DFT results

compound, theory, remark, ΔE_max of the proposed path vs. adsorbed reactant [eV]
the reaction Al(CH3)Br* → AlBr* + CH3* on Mo(110), rev-vdW-DF2, "this method missed its lab check; a bond is so stretched that an adsorbate may be little more than its pieces; the barrier may be far too high, as the path may not begin at the reactant's lowest pose; no saddle, as the path falls straight to the products", 0.80